Computed values

1. Ca3Au2Ga7 (C2/m), neutral H_i, calculated in a cell of 36 atoms: HSE06 density of states within about 0.4 eV of the Fermi level 0.282 states/eV per atom
2. BaMgPt2Ga2 (C2/m): GAM density of states within about 0.4 eV of the Fermi level 0.454 states/eV per atom
3. Sc4Ga2CN (P-3m1), neutral N_Sc (next to 3 C), calculated in a cell of 32 atoms: PBEsol density of states within about 0.4 eV of the Fermi level 0.585 states/eV per atom
4. blue gold (AuIn2), Y_Au, substitution level 1/8: PBEsol (remark: doubtful) density of states within about 0.4 eV of the Fermi level 0.360 states/eV per atom
5. TiTaRu6 (P4/mmm), neutral V_Ta, calculated in a cell of 32 atoms: HSE06 density of states within about 0.4 eV of the Fermi level 0.912 states/eV per atom
6. titanium monoboride (TiB) (Pnma): r2SCAN density of states within about 0.4 eV of the Fermi level 0.493 states/eV per atom
7. NiAgCu2Al6 (Cm): HSE06 density of states within about 0.4 eV of the Fermi level 0.204 states/eV per atom
8. Sc3RhIn3Sn2 (P31m), neutral V_Sn, calculated in a cell of 27 atoms: HSE06 density of states within about 0.4 eV of the Fermi level 0.357 states/eV per atom
9. La2Ir2Pt2P3 (I-4m2): r2SCAN density of states within about 0.4 eV of the Fermi level 0.357 states/eV per atom
10. HfSnSe4 (P-1): rVV10 (remark: doubtful: it relaxed to a cell whose proportions differ from the given one's by over 8%) density of states within about 0.4 eV of the Fermi level 0.383 states/eV per atom, shear modulus (Hill average) 13.45 GPa, Young's modulus (Hill average) 35.64 GPa, Poisson's ratio (Hill average) 0.324
11. Ba2MgAg7 (P-4m2), Au_Mg, substitution level 1/4: r2SCAN density of states within about 0.4 eV of the Fermi level 0.355 states/eV per atom
12. Ni2SbTe3 (P-3m1): LDA density of states within about 0.4 eV of the Fermi level 0.531 states/eV per atom
13. ruthenium monoboride (RuB) (P-6m2), Li_Ru, substitution level 1/18: r2SCAN density of states within about 0.4 eV of the Fermi level 0.300 states/eV per atom
14. Y4Au5In (P4/mmm): HSE06 density of states within about 0.4 eV of the Fermi level 0.459 states/eV per atom
15. ordered NbMoS1.5Se2.5 (P3m1): TM density of states within about 0.4 eV of the Fermi level 0.445 states/eV per atom
16. Zr4GaPN2 (P-6m2), neutral P_i, calculated in a cell of 32 atoms: r2SCAN density of states within about 0.4 eV of the Fermi level 0.305 states/eV per atom